Calculated properties

Task: estimate the N12 result for monoclinic C<sub>2</sub>H<sub>4</sub>N<sub>2</sub>NiSe<sub>4</sub> (P2<sub>1</sub>/c) (remark: doubtful).
Answer: directionally averaged hole effective mass (harmonic mean) 3.768 m_e

Task: estimate the DFT (PBEsol) result for Rb2TlBr3 (Immm) (on the lattice of K2TlBr3).
Answer: arithmetic mean of the Voigt and Reuss shear moduli 7.84 GPa, VRH-averaged elastic modulus E 21.25 GPa, Hill-averaged Poisson ratio 0.355, polycrystalline P-wave velocity 2.689 km s⁻¹ and transverse sound velocity v<sub>t</sub> of the polycrystalline aggregate 1.274 km s⁻¹

Q: What does DFT (r2SCAN) give for TiAu4 (Pnma)?
A: The D(E) averaged from about 0.4 eV below to about 0.4 eV above E<sub>F</sub> is 0.425 states/eV per atom.

Q: What does hybrid DFT (HSE06) give for Sr2FeCuO4 (C2/m) (at 1.5 GPa)?
A: The magnetization M is 0.00 μB/atom.

Q: What does DFT (PBEsol) give for orthorhombic Cu<sub>5</sub>Ni<sub>6</sub>Co (Immm)?
A: The D(E) averaged from about 0.4 eV below to about 0.4 eV above E<sub>F</sub> is 1.181 states/eV per atom, the spin polarisation in the vicinity of the Fermi level is -45.69 % and the largest on-site spin moment is 1.764 Bohr magnetons.

Q: What does DFT (PBEsol) give for triclinic RuCoSc<sub>10</sub> (P-1)?
A: The formation energy per atom is -0.15 eV atom⁻¹.

Q: What does DFT (PBEsol) give for tetragonal GaIn<sub>3</sub>As<sub>4</sub> (I4/mmm) ((001)-plane biaxial strain: -1.6%)?
A: The D(E) averaged from about 0.2 eV below to about 0.2 eV above E<sub>F</sub> is 0.540 states/eV per atom, the E<sub>strain</sub> is 6.484 meV per atom and the mean biaxial stress (tension positive) is -3.054 GPa.

Q: What does HSE06+D3(BJ) give for C2As2F12N2Te4 (P21/c) (at 2 GPa) (remark: doubtful)?
A: The directionally averaged hole effective mass (harmonic mean) is 2.810 m_e.

Task: estimate the DFT (PBEsol) result for tetragonal PtPd<sub>4</sub>Mg<sub>5</sub> (P4/mmm) (shear strain of +1.12% between the [100] and [001] directions).
Answer: calculated band-gap energy 0.00 eV

Task: estimate the DFT (PBEsol) result for GeSb2Se4 (I-4m2).
Answer: wavenumber of the lowest-lying optical phonon at the Brillouin zone centre (negative if imaginary) -107.8 cm^-1

Q: What does DFT (PBEsol) give for PbFCl-type CaFCl (under biaxial strain of +2.4% in the (001) plane, other dimensions fixed)?
A: The calculated band-gap energy is 5.58 eV.

Task: estimate the r²SCAN+SOC result for hexagonal AlZn<sub>2</sub>Y (P6<sub>3</sub>/mmc).
Answer: average volume per atom 18.9 A^3/atom

Q: What does r²SCAN+rVV10 give for SnCl3F3Si (C2/m)?
A: The average volume per atom is 22.9 A^3/atom.

Task: estimate the revTPSS result for Ti3CoPt2Si3 (P3m1) (+2% biaxial strain in the (0001) plane, other dimensions held).
Answer: calculated band-gap energy 0.00 eV

Q: What does DFT (r2SCAN) give for A15 Nb3Sn (Pm-3n) (-3% biaxial strain in the (110) plane) (remark: doubtful: the cells may differ in a second way, such as a distortion that only some of them made, so their differences needn't come from the stated change)?
A: The D(E) averaged from about 0.2 eV below to about 0.2 eV above E<sub>F</sub> is 1.079 states/eV per atom.

Task: estimate the TM result for AlB2-type niobium diboride.
Answer: D(E) averaged from about 0.2 eV below to about 0.2 eV above E<sub>F</sub> 0.340 states/eV per atom and Fermi-surface average of v<sub>F</sub> 8.261 10⁵ m/s

Q: What does DFT (r2SCAN) give for trigonal Cd<sub>2</sub>PbS<sub>3</sub> (P3m1)?
A: The formation energy per atom is -0.66 eV atom⁻¹.

Q: What does DFT (PBEsol) give for tetragonal Al<sub>2</sub>GaZnMg (I4mm)?
A: The wavenumber of the lowest-lying optical phonon at the Brillouin zone centre (negative if imaginary) is 98.76 cm^-1.

Q: What does PET-OMat-S (machine-learned potential) give for La5BiSe4 (I4/m)?
A: The wavenumber of the lowest-lying optical phonon at the Brillouin zone centre (negative if imaginary) is 49.06 cm^-1.

Task: estimate the hybrid DFT (HSE06) result for trigonal Ta<sub>3</sub>HfSi<sub>2</sub>C<sub>6</sub> (P3m1).
Answer: D(E) averaged from about 0.4 eV below to about 0.4 eV above E<sub>F</sub> 0.179 states/eV per atom

Task: estimate the DFT (r2SCAN) result for hexagonal tungsten(IV) selenide (WSe<sub>2</sub>) (P-6m2) (shear strain of +3.6% between the [11-20] and [1-100] directions) (remark: doubtful).
Answer: effective mass of electrons 0.55 m_e

Q: What does hybrid DFT (HSE06) give for K2NiF4-type dibarium stannate?
A: The calculated band-gap energy is 4.44 eV.

Q: What does PET-OMAD-S (machine-learned potential) give for monoclinic Sn<sub>3</sub>Ag<sub>2</sub>Au<sub>4</sub> (C2/m)?
A: The formation energy per atom is -0.08 eV atom⁻¹.

Q: What does DFT (PBEsol) give for KRb5Cu2Br4 (C2/m) (on the lattice of KRb5Au2Br4)?
A: The calculated min. direct gap is 2.246 eV.